First-principles data

- Ce(C4H4O5)(H2O)6⁺ (aq), tricapped trigonal prismatic, doublet, ligand bound by 1 alcohol OH and 2 carboxyl O, protonated at coordinated alcohol O; ligand, in any protonation state: L-malate: ωB97M-V/SMD//B3LYP-D4 with 12 explicit outer waters Σq_IAO(outer H2O) 0.27 e
- Zn(C5H10NO2S)(H2O)3⁺ (aq), octahedral, singlet, ligand bound by 1 amine N, 1 carboxyl O and 1 thioether S; ligand, in any protonation state: L-methioninate: ωB97M-V/SMD//B3LYP-D4 with 12 explicit outer waters Σq_IAO(outer H2O) 0.20 e
- [Hf(C6H4O2)2(OH)2]²⁻ in aqueous solution, octahedral, singlet, ligand bound by 4 phenolic O; ligand, in any protonation state: catecholate: ωB97M-V/SMD//B3LYP-D4 with 12 explicit outer waters Σq_IAO(outer H2O) -0.64 e
- aqueous [Pt(C3H4N2)2(H2O)2]²⁺, square planar, singlet, ligand bound by 2 ring N, protonated at ring N ×2; ligand, in any protonation state: pyrazole: ωB97M-V/SMD//B3LYP-D4 with 12 explicit outer waters Σq_IAO(outer H2O) 0.52 e